Formula	Space group	System	Theory	Anisotropic Eliashberg T_c (r2SCAN, with any spin-orbit correction) [K]
Li₅Ba₃Cd₂	#127	-	anisotropic Eliashberg theory in r2SCAN	0.8
LaIn₃	#221	spin-orbit: if heavy	anisotropic Eliashberg theory in r2SCAN	1.5